DFT results

formula & space group & system & functional & remark & cleavage energy per unit area [meV/Å²] & half the trace of the surface stress tensor (tensile positive) [N/m] \\
\hline
BaTe$_2$F$_{10}$ & C2/c & (100) facet, outermost layer F, subsurface F and Te & r2SCAN+rVV10 & - & 28.3 & 0.1 \\
2H-niobium disulfide & - & (0001) facet, outermost layer S, subsurface Nb & r2SCAN+rVV10 & - & 24.5 & 0.0 \\
Sn$_2$CaO$_3$ & Pnma & (010) facet, outermost layer Sn, subsurface O & r2SCAN+rVV10 & - & 25.8 & -0.1 \\
DySBr & Pmmn & (001) facet, outermost layer Br, subsurface Dy & r2SCAN+rVV10 & 4f levels left out & 14.1 & 0.2 \\
GeTe (germanium telluride) & Pnma & (100) facet, outermost layer Ge, subsurface Te & r2SCAN+rVV10 & - & 28.1 & 0.1 \\
In2ZrF6 & C2/m & (001) surface, ending in In over 2 F & r2SCAN+rVV10 & - & 15.0 & 0.0 \\
YTe$_3$ (yttrium tritelluride) & Cmcm & (010) facet, outermost layer 2 Te, subsurface Y & r2SCAN+rVV10 & - & 23.3 & 0.0 \\
Nb$_2$SiTe$_4$ & P2$_1$/c & (001) facet, outermost layer 2 Te, subsurface Nb$_2$Si & r2SCAN+rVV10 & - & 21.9 & 0.1 \\
PtSe$_2$ (platinum diselenide) & R$\bar{3}$m & (0001) facet, outermost layer Se, subsurface Pt, Se and Se & r2SCAN+rVV10 & - & 24.3 & 0.6 \\
BiSiTe$_3$ & R$\bar{3}$ & (0001) facet, outermost layer 3 Te, subsurface Si & r2SCAN+rVV10 & - & 17.1 & 0.1 \\
PtP$_2$O$_6$F$_2$ & P$\bar{3}$ & (0001) facet, outermost layer F, subsurface P & r2SCAN+rVV10 & - & 14.7 & 0.1 \\
C & P63/mmc & (0001) surface, ending in C over C and C & r2SCAN+rVV10 & - & 22.2 & 0.0 \\